compound & symmetry & case & method & misfit strain for the best simple lattice match to AlN(0001) [%] & lattice mismatch strain on AlN(0001) (best symmetry-preserving match) [%] & ε_misfit for the best simple lattice match to AlN(0001) without symmetry breaking [%] & MCIA on AlN(0001) (mismatch ≤ 2%) [Å²] \\
\hline
TiAuIn & P63/mmc & substrate: AlN(0001) & r²SCAN & 15.4 & 15.4 & 15.4 & 59 \\